Calculated properties

| crystal | symmetry | method | remark | mean distance from the Sc site to its first shell of neighbours [Å] |
|---|---|---|---|---|
| monoclinic ordered Sc2Se1.5Te1.5 | Pm, monoclinic | DFT (PBEsol) | - | 2.861 |
| rhombohedral SSc2SeTe | R3m, rhombohedral | PBE+D3(BJ) | doubtful: the result may have an error that comes from the set-up or the analysis | 2.693 |
| monoclinic LaLuO6Sc2 | Pm, monoclinic | r2SCAN meta-GGA | - | 2.173 |
| monoclinic AlGaO6Sc2 | Cm, monoclinic | DFT (PBEsol) | - | 2.108 |
| monoclinic InO6Sc3 | Cm, monoclinic | DFT (PBE) | - | 2.137 |
| monoclinic scandium sesquioxide | C2/m, monoclinic | DFT (PBE) | - | 2.089 |
| monoclinic BP2Sc | C2/m, monoclinic | DFT (PBE) | - | 2.625 |